La16AgIn15O48 (lanthanum silver indium oxide) (P-1) / r2SCANh / mass density 7.16 g/cc
Sb2TeSe2 (R-3m) / r2SCAN+rVV10 / mass density 6.07 g/cc / ΔE vs. competing phases 47 meV per atom / atomisation energy per atom 2.89 eV/atom
ThCu2Zn9 intermetallic (I41/amd) / r²SCAN / mass density 8.74 g/cc / ΔE vs. competing phases -25 meV per atom / atomisation energy per atom 2.51 eV/atom / total density of states (TDOS) at EF 0.19 per eV per atom
ScBO (R-3m) / r2SCAN+rVV10 / mass density 3.67 g/cc / ΔE vs. competing phases 306 meV per atom / atomisation energy per atom 6.64 eV/atom / total density of states (TDOS) at EF 0.09 per eV per atom
KNb2CS2 (P-3m1) / r²SCAN / mass density 4.89 g/cc / ΔE vs. competing phases 61 meV per atom / atomisation energy per atom 5.65 eV/atom / total density of states (TDOS) at EF 0.21 per eV per atom
Sr2Th3Hf5N10 (strontium thorium hafnium nitride) (C2/m) / GGA-PBEsol / mass density 11.47 g/cc / ΔE vs. competing phases 30 meV per atom / total density of states (TDOS) at EF 0.25 per eV per atom
Mg8Hg3NbTe12 (P1) / r2SCAN+rVV10 / mass density 4.96 g/cc / ΔE vs. competing phases 122 meV per atom / atomisation energy per atom 2.89 eV/atom
Pt5AlSi (platinum aluminum silicide) (P4/mmm) / r²SCAN / mass density 16.23 g/cc / ΔE vs. competing phases 11 meV per atom / atomisation energy per atom 5.98 eV/atom / total density of states (TDOS) at EF 0.43 per eV per atom